crystal & system & functional & remark & ΔEB(As 3d) relative to the perfect crystal [eV] \\
\hline
AlAs & O_As–V_Al, charge -2, atom: As with 3 Al at 2.40 to 2.41 Å, 2.2 Å from the defect & HSE06 ΔSCF on r2SCAN geometries & such values missed their lab check; one k-point can split like atoms by about 0.3 eV & -1.50 \\